## monoclinic ZrO2, Zr vacancy (V_{Zr}), charge -1, spin 1/2, about C1 symmetry, nucleus: Zr with 7 O at 1.92 to 2.75 Å, 2.75 Å from the atom with the most spin
PBEsol on HSE06 geometries results
remark: the state is in doubt
⁹¹Zr quadrupole coupling constant CQ: -63.1 MHz
net unpaired spin inside the atomic Voronoi polyhedron: -0.004 electrons